Calculated properties

1. RhCu4Al5 (P4/mmm): PET-OMat-S (machine-learned potential) (remark: without LO-TO splitting) highest Γ-point phonon frequency 349 cm⁻¹